transition-state theory on r²SCAN+rVV10 run on a-SiO₂ (4.1 OH/nm²), reaction O-H* + Ru(tmm)(CO)3 → O-Ru(CO)3(tmm·H)* (Ru(tmm)(CO)3 = tricarbonyl(trimethylenemethane)ruthenium) at a full inhibitor layer of benzotriazole (bound by benzotriazole + OH* → C6H4N3* + H2O; 2.1 per nm²), less one molecule per cell,, supercell area 1.45 nm², p_gas = 10 Pa (remark: not checked against measurements; a lower path may exist; one patch of a glass that a learned potential made; the product can fall back, so it assumes a further step that takes 1 s; the reference layer relaxed to a lower form; the slab has a lower form; with estimated vibrations) finished: log10 of the site-normalised net rate (s⁻¹) at 150 °C, parallel reactions not considered = -10.6, log10 of the site-normalised net rate (s⁻¹) at 250 °C, parallel reactions not considered = -8.8, log10 of the site-normalised net rate (s⁻¹) at 350 °C, parallel reactions not considered = -9.1
hybrid DFT (HSE06) run on zincblende SiGe (space group F4̄3m), S substitutional on Si, chemically ordered alloy, most stable configuration at every charge state (remark: not checked against measurements) finished: V_rel (q = 0) = 4.2 Å^3, dE_f/dε for biaxial strain in the (001) plane, tension positive, q = 0 = -29 meV/%, formation energy change per unit tensile strain under [110] uniaxial stress, defect charge 0 = -14 meV/%
PBEsol on r²SCAN geometries run on TiN(111)/a-HfO₂/TiN(111) stack with 5.2 extra O atoms per nm², model's 30 Ti atoms bonded to six N in the electrode in a stack (remark: atoms' shifts narrowly missed their lab check; one small model of the interface; the stack has a lower, rebuilt form) finished: average initial-state shift of the titanium 2p binding energy with respect to its mean value inside the electrode = 0.00 eV, min. initial-state Ti 2p BE shift vs. the mean BE inside the electrode = -0.06 eV, upper end of the range of initial-state Ti 2p XPS shifts relative to the mean line within the electrode = 0.07 eV
LAK + a wind-force scattering model run on W (space group Im3̄m), V solute–vacancy exchange jump into a neighboring W site, d = 2.74 Å, Δ(x, y, z) = (0.5, 0.5, 0.5) in fractional coordinates (remark: the same calculation in r2SCAN missed its lab check; the calculated sign isn't robust; its sign is often wrong in transition metals) finished: electron-wind coefficient K = Z*_wind ρ for current along the jump (negative for a push along the electron flow) = 6 uOhm cm
r²SCAN molecular dynamics run on β-Si3N4(0001) with 6.0 Cl and 6.0 NH per nm², recoil ejection of NH from the surface, single 11.86 eV recoil event, entire NH fragment knocked perpendicularly away from the surface, initially held by 2 N–Si bonds with its N atom 1.88 Å lower than the highest atom, lateral cell area 1.50 nm², 0 K finished: atomic-sphere magnetic moment of the NH group at t = 4.51 fs = 0.00 μ_B, atomic-sphere magnetic moment of the NH group at t = 9.86 fs = 0.00 μ_B, atomic-sphere magnetic moment of the NH group at t = 17.16 fs = 0.37 μ_B, atomic-sphere magnetic moment of the NH group at t = 27.68 fs = 0.82 μ_B, atomic-sphere magnetic moment of the NH group at t = 42.75 fs = 0.92 μ_B, atomic-sphere magnetic moment of the NH group at t = 85.84 fs = 1.23 μ_B
hybrid DFT (HSE06) run on w-AlN, Ge substitutional on Al, charge 0, spin 1/2, about Cs symmetry, nucleus: Al with 4 N at 1.89 to 1.90 Å, 5.2 Å from the atom with the most spin (remark: this charge is never the stable one) finished: ²⁷Al nuclear quadrupole coupling constant (NQCC) = 1.73 MHz, ηQ = 0.01, Voronoi atomic spin population ρ = 0.003 electrons, s-orbital spin population in the atom's PAW sphere = 0.001 electrons
DFT (r2SCAN) run on reduced-density amorphous InGaZnO₄ (ρ = 5.24 g cm⁻³), O atom (bonded to 1 In, 1 Ga and 1 Zn at 1.85 to 2.21 Å), sample 6, generated by quenching, no defect introduced (remark: such values missed their lab check; a learned potential made the glass) finished: C_Q (e²qQ/h) of ¹⁷O = 4.87 MHz, asymmetry parameter η of the electric field gradient tensor = 0.33
ωB97M-V//ωB97X-D3(BJ) run on the gas-phase dissociation MeC≡CMe → CH3CCCH2 + H, parent molecule: 2-butyne (remark: not checked against measurements) finished: bond dissociation energy at 0 K = 3.81 eV
harmonic transition-state theory on optB88-vdW//rev-vdW-DF2 run on Zn(C₂H₅)₂F* → Zn(C₂H₅)F* + C₂H₅* on Mo(110) (remark: the same calculation in rev-vdW-DF2 missed its lab check on barriers; only an estimate, as no saddle converged) finished: log₁₀(k_−1/s⁻¹), reverse step, per site with θ = 1 for each reacting adsorbate, T = 300 °C = 7.7
DFT (r2SCAN) run on m-HfO₂, Rh substitutional on Hf, overall spin moment 1 μB when the defect charge is -2, 0 μB when it is -3, metastable arrangement when it is -3 (remark: a lower electronic state was found; one vibration describes it poorly; the host also self-traps holes; from an extrapolated curve; such barriers missed their lab check, and real ones can be far lower) finished: classical barrier to hole trapping by the defect in charge state -3, from configuration-coordinate curves = 1.73 eV
r²SCAN+rVV10//rev-vdW-DF2 run on the reaction SiH3SiH2SiH2* → SiH2SiH2* + SiH3* on Si-terminated hexagonal MoSi2(10-11) (remark: not checked against measurements; a bond is so stretched that an adsorbate may be little more than its pieces) finished: energy of reaction with all species adsorbed separately = -1.11 eV
PBEsol ΔSCF on r²SCAN+rVV10 geometries run on bare NiAl(110), C atom (bonded to N and 2 C; 3.2 Å above the adsorbate-free surface's top heavy atom) of intact adsorbed benzotriazole, coverage 1.08 per nm² (remark: not checked against measurements) finished: core-level C 1s binding-energy shift (relative to C bonded to N and 2 C in gaseous benzotriazole, 1.38, 1.40 and 1.41 Å from its heavy neighbours, after adding the adsorbate-free surface's work function) = -0.45 eV
rev-vdW-DF2 run on C-for-Se substitution in a freestanding 1T-phase ZrSe₂ monolayer (remark: depends on the cell's size; a carrier spreads over the cell; a lower bound, as the guest's own compounds aren't counted; not checked against measurements) finished: ΔHf of the neutral defect, Zr-rich, C referenced to graphite = 1.80 eV, ΔHf of the neutral defect, Se-rich, C referenced to graphite = 3.74 eV
HSE06 ΔSCF run on (001)Si/HfO₂ structure, Si atom (bonded to 1 O at 1.67 Å, 2 Si at 2.39 to 2.45 Å and 1 Hf at 2.93 Å; 1.4 Å from the defect's centre; 0.2 Å into the Si from the interface) at an O vacancy (charge 0; 0.9 Å into the amorphous HfO2 from the interface) in a stack (remark: atoms' shifts narrowly missed their lab check; one small model of the interface; the frozen core made Si's shifts 12% too large in test molecules) finished: Si 2p CLS vs. the same atom with the defect absent = -1.13 eV
transition-state theory on HSE06-D3(BJ)//r²SCAN+rVV10 run on otherwise clean Si(001)-2×1 with one C atom occupying the closest equivalent top site that is not bonded to the site, reaction SiH2* → SiH* + H* (decomposition of an adsorbed fragment; the group's H moves to a surface Si atom that is two bonds from its site) bridging the two atoms of one dimer (Si and Si), 2.36 nm² slab cell (remark: r2SCAN+rVV10 missed its lab check on barriers; the path was followed in a higher electronic state) finished: log10 k (k in s⁻¹) at 400 °C = 4.3, log10 k (k in s⁻¹) at 600 °C = 6.3, log10 k (k in s⁻¹) at 800 °C = 7.5, log10 k (k in s⁻¹) at 1000 °C = 8.4
DD-PBE0 on HSE06 geometries run on corundum (Al₂O₃), complex of a Si substitutional on Al and a missing O atom, charge -2, spin 1/2, about C1 symmetry, nucleus: Si with 1 O at 1.90 Å, part of the defect and with the most spin finished: Voronoi atomic spin population ρ = 0.591 electrons
PBEsol + dilute-defect thermodynamics with r²SCAN vibrations run on CoSi (space group P213), Co vacancy (remark: the same calculation in r2SCAN missed its lab check on diffusion in compounds; the vibrations' electronic state is unsure) finished: log10 of the equilibrium defect site fraction (per lattice site) at 400 °C, on-stoichiometry = -9.5, log10 ceq (per lattice site) at 400 °C, Co-rich by 0.2 at.% = -13.1, log10 ceq (per lattice site) at 400 °C, Si-rich by 0.2 at.% = -2.4
ωB97M-V//ωB97X-D3(BJ) run on gaseous CdBr2, name: cadmium dibromide (remark: not checked against measurements) finished: adiabatic ionization energy = 10.45 eV, EA_v = 0.60 eV, EA_adiab = 1.54 eV, VDE (anion) = 2.55 eV
rev-vdW-DF2 run on rhombohedral-stacked WS₂ bilayer in the AbA BcB configuration, 0.5 GPa out-of-plane compression, bottom-to-top site notation, anions capitalized (remark: not checked against measurements) finished: potential step (top vacuum minus bottom vacuum) = -69.4 mV, rigid-layer shear mode frequency = 19.2 cm^-1, LB mode frequency (rigid-layer approximation) = 32.6 cm^-1, energy separation of the two uppermost valence bands at the K point = 78 meV, V_top − V_bottom (mean electrostatic potential at each layer's atoms) = -68.2 mV
B2GP-PLYP-D3(BJ)//ωB97X-D3(BJ) run on gas-phase dissociative ionization e⁻ + GaBr3(SMe2) → GaBr3⁺ + Me2S + 2 e⁻ (remark: not checked against measurements) finished: minimum energy thermochemically required for the reaction at 0 K = 11.54 eV
PBE0-D3(BJ)//ωB97X-D3(BJ) run on the gas-phase ion-pair formation e⁻ + PH2Cl → PH2⁺ + Cl⁻ + e⁻ (remark: not checked against measurements) finished: minimum energy thermochemically required for the reaction at 0 K = 9.78 eV
r²SCAN+rVV10 run on (100)-oriented freestanding β-Ga₂O₃ (C2/m) film 6 cation layers thick, (a, b, c) = (12.2, 3.0, 5.8) Å for indexing, bare slab in a (2 × 1) simulation cell (remark: not checked against measurements; the k-mesh can miss a band edge) finished: average bulk-based EA of the two surfaces = 4.38 eV
r²SCAN-D4/SMD//B3LYP-D4 run on aqueous cleavage of the Si-O bond of Si(CH3)3-OSi(OH)3 (a cluster model of a silylated oxide or low-k film) by water (helped by H2SO4), 3 additional explicit water molecules, 1 M preassociated etchant, direct pathway without adduct formation (remark: this method missed its lab check) finished: G(reactant complex) − G(separated reactants) at 25 °C = 8.8 kJ mol⁻¹, Gibbs energy of the transition state relative to the separated reactants (Si-O forms, Si-O breaks and H transfer, 25 °C) = 90.2 kJ/mol, Gibbs energy ΔG of the post-reactive complex relative to the reactants at infinite separation (25 °C) = 25.8 kJ mol⁻¹
ωB97M-V//r²SCAN+rVV10 run on Ru(EtCp)2 adsorbed on bare Cu2O(111), not dissociated, surface concentration 0.81E14 cm-2 (remark: not checked against measurements; the surface is metastable, as it has a lower form) finished: ΔE_ads (negative means binding) = -1.78 eV